Computed values

## CuGa₂AsTe₂ (I4̄m2, No. 119)
r2SCAN+rVV10 shifted to the HSE06 gap results
refractive index at 589 nm (E ⊥ c): 3.61
RI at 589 nm (along c): 4.16

## RbLiAg₂Cl₄ (I222, No. 23)
r2SCAN+rVV10 shifted to the HSE06 gap results
refractive index for 589 nm light polarised parallel to the a-axis: 1.88
index of refraction for b-polarized light (589 nm): 1.86
RI at 589 nm (along c): 1.80